Simulation summary

HSE06 (partly with r²SCAN force constants) + T-matrix and Boltzmann transport gives the Ga_Si defect in 3C-silicon carbide ([defect] = 1×10²⁰ cm⁻³, q = -1, ignoring scattering from mobile carriers) (remark: the same calculation in r2SCAN missed its lab check on dopants that give free carriers) a mean phonon-defect scattering rate τ⁻¹ at 2 THz from the mass perturbation VM alone of 0.16 ns⁻¹, a mean phonon-defect scattering rate τ⁻¹ at 3 THz from the mass perturbation VM alone of 1.0 ns⁻¹, a mean phonon-defect scattering rate τ⁻¹ at 4 THz from the mass perturbation VM alone of 4.7 ns⁻¹, a mean phonon-defect scattering rate τ⁻¹ at 6 THz from the mass perturbation VM alone of 81 ns⁻¹, a mean phonon-defect scattering rate τ⁻¹ at 8 THz from the mass perturbation VM alone of 120 ns⁻¹ and a mean phonon-defect scattering rate τ⁻¹ at 12 THz from the mass perturbation VM alone of 49 ns⁻¹.

HSE06 (partly with r²SCAN force constants) + T-matrix and Boltzmann transport predicts that Zr on B's site in BN (F-43m) (charge +1, no free-carrier scattering, 1e20 defects/cm³) (remark: the same calculation in r2SCAN missed its lab check on dopants that give free carriers; from a small supercell, whose images affect the defect strongly) has a mean phonon-defect scattering rate τ⁻¹ at 3 THz from the mass perturbation VM alone of 1.2 ns⁻¹, a mean phonon-defect scattering rate τ⁻¹ at 4 THz from the mass perturbation VM alone of 5.2 ns⁻¹, a mean phonon-defect scattering rate τ⁻¹ at 6 THz from the mass perturbation VM alone of 96 ns⁻¹, a mean phonon-defect scattering rate τ⁻¹ at 8 THz from the mass perturbation VM alone of 620 ns⁻¹, a mean phonon-defect scattering rate τ⁻¹ at 12 THz from the mass perturbation VM alone of 86 ns⁻¹ and a mean phonon-defect scattering rate τ⁻¹ at 16 THz from the mass perturbation VM alone of 62 ns⁻¹.

HSE06 (partly with r²SCAN force constants) + T-matrix and Boltzmann transport gives the H_As defect in aluminum arsenide (AlAs) (off-centre H configuration, q = +2, n_def = 1 × 10^20 cm^-3, phonon–electron scattering omitted) (remark: the same calculation in r2SCAN missed its lab check on dopants that give free carriers) a mean phonon-defect scattering rate τ⁻¹ at 0.5 THz from the mass perturbation VM alone of 0.015 ns⁻¹, a mean phonon-defect scattering rate τ⁻¹ at 1 THz from the mass perturbation VM alone of 0.23 ns⁻¹, a mean phonon-defect scattering rate τ⁻¹ at 1.5 THz from the mass perturbation VM alone of 1.2 ns⁻¹, a mean phonon-defect scattering rate τ⁻¹ at 2 THz from the mass perturbation VM alone of 3.8 ns⁻¹, a mean phonon-defect scattering rate τ⁻¹ at 3 THz from the mass perturbation VM alone of 23 ns⁻¹ and a mean phonon-defect scattering rate τ⁻¹ at 4 THz from the mass perturbation VM alone of 71 ns⁻¹.

r²SCAN + T-matrix and Boltzmann transport gives the In_C defect in cubic diamond (carbon) ([defect] = 1×10²⁰ cm⁻³, q = -1, ignoring scattering from mobile carriers) (remark: this method missed its lab check on dopants that give free carriers) a mean phonon-defect scattering rate τ⁻¹ at 4 THz from the mass perturbation VM alone of 5.6 ns⁻¹, a mean phonon-defect scattering rate τ⁻¹ at 6 THz from the mass perturbation VM alone of 93 ns⁻¹, a mean phonon-defect scattering rate τ⁻¹ at 8 THz from the mass perturbation VM alone of 930 ns⁻¹, a mean phonon-defect scattering rate τ⁻¹ at 12 THz from the mass perturbation VM alone of 110 ns⁻¹, a mean phonon-defect scattering rate τ⁻¹ at 16 THz from the mass perturbation VM alone of 61 ns⁻¹ and a mean phonon-defect scattering rate τ⁻¹ at 24 THz from the mass perturbation VM alone of 76 ns⁻¹.

r²SCAN + T-matrix and Boltzmann transport gives the Mg_Al defect in aluminum antimonide (AlSb) ([defect] = 1×10²⁰ cm⁻³, q = -1, ignoring scattering from mobile carriers) (remark: this method missed its lab check on dopants that give free carriers) a mean phonon-defect scattering rate τ⁻¹ at 0.5 THz from the mass perturbation VM alone of 3.3e-05 ns⁻¹, a mean phonon-defect scattering rate τ⁻¹ at 1 THz from the mass perturbation VM alone of 0.00065 ns⁻¹, a mean phonon-defect scattering rate τ⁻¹ at 1.5 THz from the mass perturbation VM alone of 0.0066 ns⁻¹, a mean phonon-defect scattering rate τ⁻¹ at 2 THz from the mass perturbation VM alone of 0.036 ns⁻¹ and a mean phonon-defect scattering rate τ⁻¹ at 3 THz from the mass perturbation VM alone of 0.044 ns⁻¹.

HSE06 (partly with r²SCAN force constants) + T-matrix and Boltzmann transport gives the Ta_Ga defect in beta-gallium(III) oxide (C2/m, #12) (q = +2 defects on Ga(oct) sites at 1E20/cm³, excl. free-carrier scattering) (remark: the same calculation in r2SCAN missed its lab check on dopants that give free carriers; the longest shear waves are probably too slow) a mean phonon-defect scattering rate τ⁻¹ at 1 THz from the mass perturbation VM alone of 0.24 ns⁻¹.

r²SCAN + T-matrix and Boltzmann transport predicts that W on Si's site in diamond cubic Si (Fd-3m) (neutral, 2 unpaired electrons, 1e20 defects/cm³) (remark: this method missed its lab check; leaves out scattering by the defect's spin or reorientation) has a mean phonon-defect scattering rate τ⁻¹ at 1 THz from the mass perturbation VM alone of 1.1 ns⁻¹, a mean phonon-defect scattering rate τ⁻¹ at 1.5 THz from the mass perturbation VM alone of 9.5 ns⁻¹, a mean phonon-defect scattering rate τ⁻¹ at 2 THz from the mass perturbation VM alone of 96 ns⁻¹, a mean phonon-defect scattering rate τ⁻¹ at 3 THz from the mass perturbation VM alone of 180 ns⁻¹, a mean phonon-defect scattering rate τ⁻¹ at 4 THz from the mass perturbation VM alone of 78 ns⁻¹ and a mean phonon-defect scattering rate τ⁻¹ at 6 THz from the mass perturbation VM alone of 73 ns⁻¹.

HSE06 (partly with r²SCAN force constants) + T-matrix and Boltzmann transport gives the As_P defect in gallium(III) phosphide (GaP) (1 × 10²⁰ neutral defects per cubic centimeter) (remark: the same calculation in r2SCAN missed its lab check) a mean phonon-defect scattering rate τ⁻¹ at 0.5 THz from the mass perturbation VM alone of 0.0036 ns⁻¹, a mean phonon-defect scattering rate τ⁻¹ at 1 THz from the mass perturbation VM alone of 0.065 ns⁻¹, a mean phonon-defect scattering rate τ⁻¹ at 1.5 THz from the mass perturbation VM alone of 0.43 ns⁻¹, a mean phonon-defect scattering rate τ⁻¹ at 2 THz from the mass perturbation VM alone of 2.2 ns⁻¹ and a mean phonon-defect scattering rate τ⁻¹ at 3 THz from the mass perturbation VM alone of 15 ns⁻¹.

PBEsol (partly with r²SCAN force constants) + T-matrix and Boltzmann transport gives Zr on B's site in zinc-blende BP (F-43m) (charge +1, Zr relaxed off the site, no free-carrier scattering, 1e20 defects/cm³) (remark: the same calculation in r2SCAN missed its lab check on dopants that give free carriers; from a small supercell, whose images affect the defect strongly) a mean phonon-defect scattering rate τ⁻¹ at 1.5 THz from the mass perturbation VM alone of 0.30 ns⁻¹, a mean phonon-defect scattering rate τ⁻¹ at 2 THz from the mass perturbation VM alone of 1.1 ns⁻¹, a mean phonon-defect scattering rate τ⁻¹ at 3 THz from the mass perturbation VM alone of 9.7 ns⁻¹, a mean phonon-defect scattering rate τ⁻¹ at 4 THz from the mass perturbation VM alone of 90 ns⁻¹, a mean phonon-defect scattering rate τ⁻¹ at 6 THz from the mass perturbation VM alone of 140 ns⁻¹ and a mean phonon-defect scattering rate τ⁻¹ at 8 THz from the mass perturbation VM alone of 73 ns⁻¹.

HSE06 (partly with r²SCAN force constants) + T-matrix and Boltzmann transport gives the Ge_In defect in bixbyite indium(III) oxide (Ia-3, #206) (S6 site of the In sublattice, net charge +1, 1x10^20 defects per cm^3, ignoring scattering by free electrons and holes) (remark: the same calculation in r2SCAN missed its lab check on dopants that give free carriers) a mean phonon-defect scattering rate τ⁻¹ at 0.5 THz from the mass perturbation VM alone of 0.0020 ns⁻¹, a mean phonon-defect scattering rate τ⁻¹ at 1 THz from the mass perturbation VM alone of 0.031 ns⁻¹, a mean phonon-defect scattering rate τ⁻¹ at 1.5 THz from the mass perturbation VM alone of 0.16 ns⁻¹, a mean phonon-defect scattering rate τ⁻¹ at 2 THz from the mass perturbation VM alone of 0.55 ns⁻¹, a mean phonon-defect scattering rate τ⁻¹ at 3 THz from the mass perturbation VM alone of 6.2 ns⁻¹ and a mean phonon-defect scattering rate τ⁻¹ at 4 THz from the mass perturbation VM alone of 15 ns⁻¹.

HSE06 (partly with r²SCAN force constants) + T-matrix and Boltzmann transport predicts that Sb on Ga's site in ZnInGaO4 (R3m) (ordered model, charge +2, no free-carrier scattering, 1e20 defects/cm³) (remark: the same calculation in r2SCAN missed its lab check on dopants that give free carriers; the real, disordered material conducts heat much less well) has a mean phonon-defect scattering rate τ⁻¹ at 0.5 THz from the mass perturbation VM alone of 0.0030 ns⁻¹, a mean phonon-defect scattering rate τ⁻¹ at 1 THz from the mass perturbation VM alone of 0.049 ns⁻¹, a mean phonon-defect scattering rate τ⁻¹ at 1.5 THz from the mass perturbation VM alone of 0.28 ns⁻¹, a mean phonon-defect scattering rate τ⁻¹ at 2 THz from the mass perturbation VM alone of 0.97 ns⁻¹, a mean phonon-defect scattering rate τ⁻¹ at 3 THz from the mass perturbation VM alone of 1.9 ns⁻¹ and a mean phonon-defect scattering rate τ⁻¹ at 4 THz from the mass perturbation VM alone of 24 ns⁻¹.

HSE06 (partly with r²SCAN force constants) + T-matrix and Boltzmann transport predicts that the Se_As defect in c-boron arsenide ([defect] = 1×10²⁰ cm⁻³, q = +1, ignoring scattering from mobile carriers) (remark: the same calculation in r2SCAN missed its lab check on dopants that give free carriers) has a mean phonon-defect scattering rate τ⁻¹ at 1.5 THz from the mass perturbation VM alone of 0.00066 ns⁻¹, a mean phonon-defect scattering rate τ⁻¹ at 2 THz from the mass perturbation VM alone of 0.0022 ns⁻¹, a mean phonon-defect scattering rate τ⁻¹ at 3 THz from the mass perturbation VM alone of 0.015 ns⁻¹, a mean phonon-defect scattering rate τ⁻¹ at 4 THz from the mass perturbation VM alone of 0.088 ns⁻¹, a mean phonon-defect scattering rate τ⁻¹ at 6 THz from the mass perturbation VM alone of 0.59 ns⁻¹ and a mean phonon-defect scattering rate τ⁻¹ at 8 THz from the mass perturbation VM alone of 0.67 ns⁻¹.

r²SCAN + T-matrix and Boltzmann transport gives the Fe_Ga defect in gallium(III) nitride (GaN) (neutral defect with 5 unpaired electrons, concentration 1 × 10²⁰ cm⁻³) (remark: this method missed its lab check; leaves out scattering by the defect's spin or reorientation) a mean phonon-defect scattering rate τ⁻¹ at 1 THz from the mass perturbation VM alone of 0.0018 ns⁻¹, a mean phonon-defect scattering rate τ⁻¹ at 1.5 THz from the mass perturbation VM alone of 0.0092 ns⁻¹, a mean phonon-defect scattering rate τ⁻¹ at 2 THz from the mass perturbation VM alone of 0.030 ns⁻¹, a mean phonon-defect scattering rate τ⁻¹ at 3 THz from the mass perturbation VM alone of 0.18 ns⁻¹, a mean phonon-defect scattering rate τ⁻¹ at 4 THz from the mass perturbation VM alone of 0.87 ns⁻¹ and a mean phonon-defect scattering rate τ⁻¹ at 6 THz from the mass perturbation VM alone of 6.2 ns⁻¹.

PBEsol (partly with r²SCAN force constants) + T-matrix and Boltzmann transport gives the Au_Mg defect in magnesia (MgO) ([defect] = 1×10²⁰ cm⁻³, q = -1, ignoring scattering from mobile carriers) (remark: the same calculation in r2SCAN missed its lab check on dopants that give free carriers) a mean phonon-defect scattering rate τ⁻¹ at 2 THz from the mass perturbation VM alone of 14 ns⁻¹, a mean phonon-defect scattering rate τ⁻¹ at 3 THz from the mass perturbation VM alone of 620 ns⁻¹, a mean phonon-defect scattering rate τ⁻¹ at 4 THz from the mass perturbation VM alone of 150 ns⁻¹, a mean phonon-defect scattering rate τ⁻¹ at 6 THz from the mass perturbation VM alone of 44 ns⁻¹, a mean phonon-defect scattering rate τ⁻¹ at 8 THz from the mass perturbation VM alone of 25 ns⁻¹ and a mean phonon-defect scattering rate τ⁻¹ at 12 THz from the mass perturbation VM alone of 20 ns⁻¹.

r²SCAN + T-matrix and Boltzmann transport predicts that the Sn_P defect in zinc-blende aluminium phosphide ([defect] = 1×10²⁰ cm⁻³, q = -1, ignoring scattering from mobile carriers) (remark: this method missed its lab check on dopants that give free carriers) has a mean phonon-defect scattering rate τ⁻¹ at 1 THz from the mass perturbation VM alone of 0.42 ns⁻¹, a mean phonon-defect scattering rate τ⁻¹ at 1.5 THz from the mass perturbation VM alone of 3.0 ns⁻¹, a mean phonon-defect scattering rate τ⁻¹ at 2 THz from the mass perturbation VM alone of 17 ns⁻¹, a mean phonon-defect scattering rate τ⁻¹ at 3 THz from the mass perturbation VM alone of 220 ns⁻¹, a mean phonon-defect scattering rate τ⁻¹ at 4 THz from the mass perturbation VM alone of 76 ns⁻¹ and a mean phonon-defect scattering rate τ⁻¹ at 6 THz from the mass perturbation VM alone of 51 ns⁻¹.

PBEsol (partly with r²SCAN force constants) + T-matrix and Boltzmann transport gives the Se_Ge defect in germanium (Ge) (1 × 10²⁰ cm⁻³ defects in the +1 charge state, 1 unpaired electron each, excluding scattering by free carriers) (remark: the same calculation in r2SCAN missed its lab check on dopants that give free carriers; leaves out scattering by the defect's spin or reorientation; from a small supercell, whose images affect the defect strongly; the host's gap nearly or wholly closes in this functional; sensitive to a small gap between the defect's levels) a mean phonon-defect scattering rate τ⁻¹ at 0.5 THz from the mass perturbation VM alone of 0.00011 ns⁻¹, a mean phonon-defect scattering rate τ⁻¹ at 1 THz from the mass perturbation VM alone of 0.0021 ns⁻¹, a mean phonon-defect scattering rate τ⁻¹ at 1.5 THz from the mass perturbation VM alone of 0.020 ns⁻¹, a mean phonon-defect scattering rate τ⁻¹ at 2 THz from the mass perturbation VM alone of 0.17 ns⁻¹, a mean phonon-defect scattering rate τ⁻¹ at 3 THz from the mass perturbation VM alone of 0.25 ns⁻¹ and a mean phonon-defect scattering rate τ⁻¹ at 4 THz from the mass perturbation VM alone of 0.065 ns⁻¹.

r²SCAN + T-matrix and Boltzmann transport gives Hf on Ge's site in zinc-blende GeSi (F-43m) (ordered model, neutral, Hf relaxed off the site, 1e20 defects/cm³) (remark: this method missed its lab check; the real, disordered material conducts heat much less well) a mean phonon-defect scattering rate τ⁻¹ at 0.5 THz from the mass perturbation VM alone of 0.022 ns⁻¹, a mean phonon-defect scattering rate τ⁻¹ at 1 THz from the mass perturbation VM alone of 0.45 ns⁻¹, a mean phonon-defect scattering rate τ⁻¹ at 1.5 THz from the mass perturbation VM alone of 4.0 ns⁻¹, a mean phonon-defect scattering rate τ⁻¹ at 2 THz from the mass perturbation VM alone of 44 ns⁻¹, a mean phonon-defect scattering rate τ⁻¹ at 3 THz from the mass perturbation VM alone of 56 ns⁻¹ and a mean phonon-defect scattering rate τ⁻¹ at 4 THz from the mass perturbation VM alone of 35 ns⁻¹.

PBEsol (partly with r²SCAN force constants) + T-matrix and Boltzmann transport predicts that the As_Al defect in corundum (aluminum oxide) (off-centre As configuration, q = -2, n_def = 1 × 10^20 cm^-3, phonon–electron scattering omitted) (remark: the same calculation in r2SCAN missed its lab check on dopants that give free carriers) has a mean phonon-defect scattering rate τ⁻¹ at 2 THz from the mass perturbation VM alone of 0.30 ns⁻¹, a mean phonon-defect scattering rate τ⁻¹ at 3 THz from the mass perturbation VM alone of 2.1 ns⁻¹, a mean phonon-defect scattering rate τ⁻¹ at 4 THz from the mass perturbation VM alone of 11 ns⁻¹, a mean phonon-defect scattering rate τ⁻¹ at 6 THz from the mass perturbation VM alone of 150 ns⁻¹, a mean phonon-defect scattering rate τ⁻¹ at 8 THz from the mass perturbation VM alone of 77 ns⁻¹ and a mean phonon-defect scattering rate τ⁻¹ at 12 THz from the mass perturbation VM alone of 36 ns⁻¹.

r²SCAN + T-matrix and Boltzmann transport gives Zr on Zn's site in wurtzite ZnO (P63mc) (charge +2, no free-carrier scattering, 1e20 defects/cm³) (remark: this method missed its lab check on dopants that give free carriers; the change in the bonds probably reaches beyond the atoms calculated) a mean phonon-defect scattering rate τ⁻¹ at 1.5 THz from the mass perturbation VM alone of 0.18 ns⁻¹, a mean phonon-defect scattering rate τ⁻¹ at 2 THz from the mass perturbation VM alone of 0.80 ns⁻¹, a mean phonon-defect scattering rate τ⁻¹ at 3 THz from the mass perturbation VM alone of 8.6 ns⁻¹ and a mean phonon-defect scattering rate τ⁻¹ at 4 THz from the mass perturbation VM alone of 7.4 ns⁻¹.

PBEsol (partly with r²SCAN force constants) + T-matrix and Boltzmann transport predicts that the La_Si defect in beta-silicon nitride (q = -1, La relaxed off-site to a vacancy–interstitial-like geometry, no electron–phonon scattering, defect density 1e20 cm⁻³) (remark: the same calculation in r2SCAN missed its lab check on dopants that give free carriers; this method makes the pure crystal's conductivity far too high) has a mean phonon-defect scattering rate τ⁻¹ at 2 THz from the mass perturbation VM alone of 3.6 ns⁻¹, a mean phonon-defect scattering rate τ⁻¹ at 3 THz from the mass perturbation VM alone of 36 ns⁻¹, a mean phonon-defect scattering rate τ⁻¹ at 4 THz from the mass perturbation VM alone of 170 ns⁻¹, a mean phonon-defect scattering rate τ⁻¹ at 6 THz from the mass perturbation VM alone of 150 ns⁻¹, a mean phonon-defect scattering rate τ⁻¹ at 8 THz from the mass perturbation VM alone of 80 ns⁻¹ and a mean phonon-defect scattering rate τ⁻¹ at 12 THz from the mass perturbation VM alone of 64 ns⁻¹.

PBEsol (partly with r²SCAN force constants) + T-matrix and Boltzmann transport predicts that the Mn_Al defect in aluminum nitride (AlN) (defect charge +2, spin moment 2 μB, concentration 1·10²⁰ cm⁻³, neglecting scattering by free electrons and holes) (remark: the same calculation in r2SCAN missed its lab check on dopants that give free carriers; leaves out scattering by the defect's spin or reorientation) has a mean phonon-defect scattering rate τ⁻¹ at 2 THz from the mass perturbation VM alone of 0.16 ns⁻¹, a mean phonon-defect scattering rate τ⁻¹ at 3 THz from the mass perturbation VM alone of 0.99 ns⁻¹, a mean phonon-defect scattering rate τ⁻¹ at 4 THz from the mass perturbation VM alone of 4.3 ns⁻¹, a mean phonon-defect scattering rate τ⁻¹ at 6 THz from the mass perturbation VM alone of 64 ns⁻¹, a mean phonon-defect scattering rate τ⁻¹ at 8 THz from the mass perturbation VM alone of 46 ns⁻¹ and a mean phonon-defect scattering rate τ⁻¹ at 12 THz from the mass perturbation VM alone of 36 ns⁻¹.

HSE06 (partly with r²SCAN force constants) + T-matrix and Boltzmann transport gives the Ge_As defect in indium(III) arsenide (InAs) ([defect] = 1×10²⁰ cm⁻³, q = -1, ignoring scattering from mobile carriers) (remark: the same calculation in r2SCAN missed its lab check on dopants that give free carriers; the change in the bonds probably reaches beyond the atoms calculated) a mean phonon-defect scattering rate τ⁻¹ at 0.5 THz from the mass perturbation VM alone of 2.2e-05 ns⁻¹, a mean phonon-defect scattering rate τ⁻¹ at 1 THz from the mass perturbation VM alone of 0.00052 ns⁻¹, a mean phonon-defect scattering rate τ⁻¹ at 1.5 THz from the mass perturbation VM alone of 0.0071 ns⁻¹ and a mean phonon-defect scattering rate τ⁻¹ at 2 THz from the mass perturbation VM alone of 0.0096 ns⁻¹.

PBEsol (partly with r²SCAN force constants) + T-matrix and Boltzmann transport gives the Na_Sn defect in rutile stannic oxide (P4_2/mnm, #136) ([defect] = 1×10²⁰ cm⁻³, q = -3, ignoring scattering from mobile carriers) (remark: the same calculation in r2SCAN missed its lab check on dopants that give free carriers; the change in the bonds probably reaches beyond the atoms calculated) a mean phonon-defect scattering rate τ⁻¹ at 1.5 THz from the mass perturbation VM alone of 0.54 ns⁻¹, a mean phonon-defect scattering rate τ⁻¹ at 2 THz from the mass perturbation VM alone of 1.8 ns⁻¹, a mean phonon-defect scattering rate τ⁻¹ at 3 THz from the mass perturbation VM alone of 11 ns⁻¹, a mean phonon-defect scattering rate τ⁻¹ at 4 THz from the mass perturbation VM alone of 36 ns⁻¹, a mean phonon-defect scattering rate τ⁻¹ at 6 THz from the mass perturbation VM alone of 49 ns⁻¹ and a mean phonon-defect scattering rate τ⁻¹ at 8 THz from the mass perturbation VM alone of 62 ns⁻¹.

HSE06 (partly with r²SCAN force constants) + T-matrix and Boltzmann transport predicts that the Sb_Ge defect in rutile germania (P4_2/mnm, #136) ([defect] = 1×10²⁰ cm⁻³, q = +1, ignoring scattering from mobile carriers) (remark: the same calculation in r2SCAN missed its lab check on dopants that give free carriers) has a mean phonon-defect scattering rate τ⁻¹ at 1.5 THz from the mass perturbation VM alone of 0.080 ns⁻¹, a mean phonon-defect scattering rate τ⁻¹ at 2 THz from the mass perturbation VM alone of 0.28 ns⁻¹, a mean phonon-defect scattering rate τ⁻¹ at 3 THz from the mass perturbation VM alone of 2.3 ns⁻¹, a mean phonon-defect scattering rate τ⁻¹ at 4 THz from the mass perturbation VM alone of 19 ns⁻¹, a mean phonon-defect scattering rate τ⁻¹ at 6 THz from the mass perturbation VM alone of 28 ns⁻¹ and a mean phonon-defect scattering rate τ⁻¹ at 8 THz from the mass perturbation VM alone of 16 ns⁻¹.